DFT results

δ-MoN (P63mc), (10-10) surface, sites: 1 by RPA, on RPBE's structures → ΔE_N* (RPA) -0.30 eV
(100)-oriented Sr<sub>3</sub>GaO surface (Pm-3m), sites: 1 by RPA, on RPBE's structures → ΔE_N* (RPA) -1.13 eV
Sr4Zn3Ge (Pmm2), (001) surface, sites: 1 by RPA, on RPBE's structures → ΔE_N* (RPA) -0.81 eV
(110)-oriented half-Heusler MgNiSb surface, sites: 1 by RPA, on RPBE's structures → ΔE_N* (RPA) 0.54 eV